Calculated properties

on Ru(0001), the step Ru(cyclo-CCH2CH2CHCHCH2CH2CH)(CH2CHCH2)2(a) → Ru(CH2CHCH2)2(a) + cyclo-CCH2CH2CHCHCH2CH2CH(a) / harmonic transition-state theory on rev-vdW-DF2 (remark: this method missed its lab check on barriers; the barrier may be far too high, as the path may not begin at the reactant's lowest pose) / log10(kf/s⁻¹) at 200 °C: 4.8 / log10(kf/s⁻¹) at 300 °C: 6.3 / log10(kf/s⁻¹) at 400 °C: 7.3 / log10 of the reverse rate constant in s⁻¹ at 300 °C, per site at unit coverages: 0.4